Crystal; Symmetry; System; Functional; Remark; Theoretical max. energy gap near EF [eV]; Theoretical gap between the highest occupied and lowest unoccupied levels [eV]
triclinic ordered Sb2S0.5Se1.5Te; P1; neutral tellurium on the selenium site (Te_Se) (site 1 of 3), 30-atom cell; PBE0@PBE; doubtful; 0.873; 0.873